PBE predicts that the neutral B vacancy (site 2 of 2) in orthorhombic RuZnB$_{4}$ [No. 25] (24-atom cell, from the pure elements) has a defect formation energy of 0.72 eV.
MACE-MPA-0 (machine-learned potential) gives a (1 1 0) slab of B2 ScAg [No. 221] (4.8 Å film) a surface energy of 1.04 J/m².
AM05 gives a neutral O vacancy (site 2 of 2) in Li4GeO4 [Cmcm] (36-atom cell, from the pure elements) (remark: doubtful: it includes the strain energy of another functional's geometry) a defect formation energy of 4.32 eV.
r2SCAN predicts that the neutral Ga vacancy in orthorhombic InGaAlAs$_{3}$ [No. 25] (24-atom cell, from the pure elements) (remark: doubtful: it includes the strain energy of another functional's geometry) has a defect formation energy of 3.62 eV.